- LaAsO3 (space group P21/m, monoclinic), (001) surface, 6.1 Å film: GGA-PBEsol E_vac − E_CBM 2.00 eV